Calculated properties

Crystal	Case	Theory	Remark	Result
CH3-terminated amorphous SiO2 (4.1 Si-CH3 nm⁻²)	C atom (in a molecule with no bond to the surface; bonded to 3 H and S) of intact adsorbed MeSO3H, at a coverage of 0.69/nm²	HSE06 ΔSCF on r²SCAN+rVV10 geometries	not checked against measurements; one small patch, and a learned potential made the glass	E_B(C 1s) − E_B(C 1s, C bonded to 3 H and S in gas-phase MeSO3H) -1.95 eV
Mo(110)-(2×1)-O (θ = 1/2, 3-fold hollow sites)	C atom (bonded to 3 H and Si; one of 3 alike) of intact adsorbed SiMe3Cl, at a coverage of 0.89/nm²	r²SCAN ΔSCF on r²SCAN+rVV10 geometries	not checked against measurements; at best metastable, as a reacted form is lower; the hole is probably overscreened in this small cell	vacuum-referenced C 1s binding-energy shift (work function of the adsorbate-free surface added) vs. C bonded to 3 H and Si in gas-phase trimethylsilyl chloride -0.65 eV; final-state (screening) part of the C 1s shift (relative to C bonded to 3 H and Si in gaseous SiMe3Cl, after adding the adsorbate-free surface's work function) -1.73 eV
hydroxylated α-Al2O3(0001), with 15.3 bridging OH per nm²	C atom (bonded to H, 2 C and Mg; one of 5 alike) of intact adsorbed MgCp2, coverage 0.73 per nm²	r²SCAN ΔSCF on r²SCAN+rVV10 geometries	not checked against measurements; partly dissociated, with a bond stretched by over 18%	shift in carbon 1s binding energy from that of carbon bonded to H, 2 C and Mg in gaseous bis(cyclopentadienyl)magnesium -2.17 eV; initial-state part of the C 1s shift (relative to C bonded to H, 2 C and Mg in gaseous MgCp2) -1.36 eV; final-state (screening) part of the C 1s shift (relative to C bonded to H, 2 C and Mg in gaseous MgCp2) -0.81 eV
bare Ru(0001)	C atom (in C9H10O3Ru; bonded to 2 H and C, and to 3 Ru of the surface) of reacted tricarbonyl(2,3-dimethylbutadiene)ruthenium (split into C8H10O2Ru (on Ru) and CO (on Ru)), coverage 0.99 per nm²	RPBE ΔSCF on r²SCAN+rVV10 geometries	not checked against measurements; other products may be lower	core-level C 1s binding-energy shift (relative to C bonded to 2 H, C and Ru in gaseous Ru(dmbd)(CO)3, after adding the adsorbate-free surface's work function) -0.21 eV
hydroxylated monoclinic HfO2(-111) surface (2.3 terminal OH/nm², 2.3 bridging OH/nm²)	C atom (in C2H7HfO3; bonded to 3 H and O; one of 2 alike) of the adsorbed product of the step O-Hf(OMe)3* + H2O → O-Hf(OH)(OMe)2* + MeOH (earlier: Hf(OMe)4 monomer binds at O-H and loses OMe as MeOH), at a coverage of 0.76/nm²	r²SCAN ΔSCF on r²SCAN+rVV10 geometries	not checked against measurements; the product may have lower forms	C 1s XPS chemical shift from C bound to 3 H and one O in gas-phase hafnium(IV) methoxide -0.72 eV; initial-state part of the C 1s shift (relative to C bonded to 3 H and O in gaseous Hf(OMe)4) 0.52 eV; final-state (screening) part of the C 1s shift (relative to C bonded to 3 H and O in gaseous Hf(OMe)4) -1.24 eV
pristine p(2×2)-reconstructed Si(100) with buckled dimers	C atom (bonded to 3 H and Al) of intact adsorbed AlHMe2, at a coverage of 0.85/nm²	PBEsol ΔSCF on r²SCAN+rVV10 geometries	not checked against measurements; at best metastable, as a reacted form is lower	core-level C 1s binding-energy shift (relative to C bonded to 3 H and Al in gaseous AlHMe2) -0.67 eV